First-principles data

crystal  space group  method  first-step H2 uptake by mass [%]
Nb5MoSb2  I4/mcm  DFT-r2SCAN  0.61
Ti2SiAs  Cmcm  DFT-r2SCAN  0.51